Computed values

With harmonic transition-state theory on rev-vdW-DF2, we obtain for AlClF2(ads) → AlF2(ads) + Cl(ads) on Al-terminated Ni2Al3(10-11) (remark: this method missed its lab check on barriers) a log10 of the forward rate constant in s⁻¹ (200 °C) of 8.7, a log10 of the forward rate constant in s⁻¹ (300 °C) of 9.5, a log10 of the forward rate constant in s⁻¹ (400 °C) of 10.1, a log10 of the backward rate constant in s⁻¹ (300 °C, per site at unit coverages) of 10.4 and a log10 of the reaction probability per collision from the gas (300 °C) of 0.0.
Calculations on a Ga atom (bonded to 4 O; 3.86 Å from the defect) at interstitial H (charge -1; as a hydroxyl; nearest metals Ga at 2.3 Å, Zn at 2.3 Å, Zn at 2.6 Å, Zn at 2.7 Å and Zn at 2.8 Å) in In-Ga-Zn oxide (amorphous, 1:3:6 metal atomic ratio) with LAK on r2SCAN geometries (remark: such values missed their lab check; a learned potential made the glass; metals trap two of the electrons, and in HSE06 such forms are almost never as stable as charge +1) yield a quadrupole coupling C_Q of ⁷¹Ga of 22.3 MHz.
With rev-vdW-DF2, we obtain for solid Fe(C7H8BO2)(C5H5) (C7H8BO2 has SMILES c1cc[c-](B2OCCO2)c1) (molecular solid, space group P212121, 4 formula units in the primitive cell) (remark: this method missed its lab check on differences between like compounds; melting and decomposition are ignored; this method overstates metal-organics' vapor pressures, on average over tenfold; this functional's sublimation energies depend on the pseudopotentials) a log10 of the vapor pressure in Pa (25 °C) of -2.3, a log10 of the vapor pressure in Pa (75 °C) of 0.4, a log10 of the vapor pressure in Pa (125 °C) of 2.4, a log10 of the vapor pressure in Pa (175 °C) of 3.9 and a sublimation temperature at a vapor pressure of 1 Torr of 391 K.
With r2SCAN+rVV10, we obtain for the short-circuited Mo(110)/Pca2_1-ZrO2(001)/Mo(110) heterostructure (8 cation planes thick, bcc Mo strained to fit the film, abrupt single-domain model, polarization counted from cubic fluorite, with 1/2 H added for each outermost cation at its top interface, polarized toward the top interface, at the interface that the polarization points toward) (remark: not checked against measurements; the film reconstructed here) a greatest height of the film's O beyond its outermost cations of 0.88 Å.
With PBEsol on r2SCAN+rVV10 geometries, we obtain for the short-circuited Mo(110)/Pca2_1-Hf0.5Zr0.5O2(001)/Mo(110) heterostructure (8 cation planes thick, ordered alloy, bcc Mo strained to fit the film, abrupt single-domain model, polarization counted from cubic fluorite, with Zn in place of all the outermost cations and 1 O removed for each outermost cation at its top interface) (remark: not checked against measurements) a difference between the polarities in the two interfaces' mean electron barrier (polarized up minus down) of -0.20 eV and an energy difference between the polarities (polarized up minus down) of -0.70 J/m².
With r2SCAN+rVV10, we obtain for EtOH adsorbed on hydroxylated monoclinic ZrO2(001), with 7.5 bridging OH per nm² (intact molecule, surface coverage 0.93 nm^-2) a net Bader charge on the adsorbate of 0.02 e and a vacuum level shift on adsorption of -0.58 eV.
With PBEsol on HSE06 geometries, we obtain for a Hf–O defect pair (Hf_Al–O_N) in wurtzite aluminium nitride (charge +1, spin 1/2, about C1 symmetry, nucleus: N with 4 Al at 1.88 to 1.89 Å, 3.55 Å from the atom with the most spin) an isotropic ¹⁴N hyperfine coupling a of 30.6 MHz, an axial ¹⁴N hyperfine coupling b (A∥ = a + 2b) of 2.23 MHz, a quadrupole coupling eQVzz/h of ¹⁴N of 0.20 MHz and a net spin on the atom (in its Voronoi cell) of 0.060 electrons.
Calculations on the third transition state in the aqueous cleavage of the Si-Si bond of SiH(OH)-SiH2 in the ring SiH(OH)(SiH2)5 (a cluster model of amorphous silicon) by HF2⁻ (3 further explicit waters, etchant at 1 mol/L, associative path; at this point: 3 H transfers) with B3LYP-D4/C-PCM yield a Si-Si distance (bond to the leaving group) of 4.069 Å and a magnitude of the imaginary frequency of 930 cm-1.